Computed values

Hf2TaC3 (space group C2/m) by PET-OMAD-S (machine-learned potential) => bulk modulus 257 GPa
ordered NiGe0.25Si0.75 (space group Pm) by PBE => formation energy -0.45 eV/atom
BiCuSeO(100) (space group P4/nmm), film 5.9 angstroms in thickness by PBE => surface energy 0.46 J/m2
VCr (space group Pm-3m) by MACE-MPA-0 (machine-learned potential) => volume 12.5 Å³/atom